First-principles data

BSE on r²SCAN predicts that (HF)3(NF3) [P1] has a nitrogen K-edge XANES linear dichroic signal of 17.581 Mb and a BSE depth of the lowest-energy N K-edge XAS peak below the CBM of 9.5 eV.
BSE on r²SCAN gives (NO)(BrF6) [R3] a nitrogen K-edge XANES linear dichroic signal of 25.937 Mb and a BSE depth of the lowest-energy N K-edge XAS peak below the CBM of 7.7 eV.
BSE on r²SCAN predicts that (NO)(BrF4) [I4cm] has a nitrogen K-edge XANES linear dichroic signal of 25.456 Mb and a BSE depth of the lowest-energy N K-edge XAS peak below the CBM of 6.4 eV.